* Cl diffusion along the Σ11 (113)[1-10] symmetric tilt grain boundary in fcc Ag: RPBE (remark: the same calculation in r2SCAN missed its lab check) energy of the substitutional Cl above the most stable state of Cl there 0.00 eV, energy of the pair of substitutional Cl and a vacancy on Ag sites above the most stable state of Cl there 0.16 eV, energy of the Cl interstitial or interstitialcy above the most stable state of Cl there 1.12 eV
* Cl diffusion along the Σ19 (331)[1-10] symmetric tilt grain boundary in fcc Cu: r2SCAN (remark: this method missed its lab check) energy of the substitutional Cl above the most stable state of Cl there 0.00 eV, energy of the pair of substitutional Cl and a vacancy on Cu sites above the most stable state of Cl there 0.16 eV, energy of the Cl interstitial or interstitialcy above the most stable state of Cl there 0.68 eV